First-principles data

Ge2As2Te5 in P-3m1 (+1.5% uniaxial strain along [11-20]) was studied in revPBE (remark: doubtful: the k-points may have missed a band edge, or a crossing of bands), where its calculated electronic band gap equals 0.24 eV.